DFT results

formula, space group, case, method, remark, result
otherwise H-covered Si(110), -, "reaction BCl3(g) → BCl2* + Cl* (dissociative adsorption) at two top atoms that surface each other across a trough (bare Si and bare Si), 1.25 nm² cell", rev-vdW-DF2//r²SCAN+rVV10, not checked against measurements, ΔE_rxn from the separated reactants to the product -2.31 eV
TiN, Fm-3m, Ti vacancy at the top of the slip by 1/2[1-10] on (110), PBEsol on r²SCAN geometries, not checked against measurements, "E_seg at the site nearest the fault plane, negative for binding -0.095 eV"
freestanding anatase (I41/amd) TiO2 (001) slab with 6 cation layers, -, "2×2 cell, with 1 × (O replaced by 2 Cl) on each face per 57 Å² cell", one-shot HSE06 on r²SCAN+rVV10 orbitals and geometries, not checked against measurements; one-shot gaps come out too wide in this compound; the k-mesh can miss a band edge, E_vac − E_CBM(bulk) averaged over both faces 5.19 eV
Ir(CH3NC(CH3)NCH2) on the Al/Ir-terminated IrAl(110) surface, -, -, rev-vdW-DF2, -, intra-adsorbate C–C bond length 1.50 Å; Ir–N bond distance in the adsorbate 1.98 Å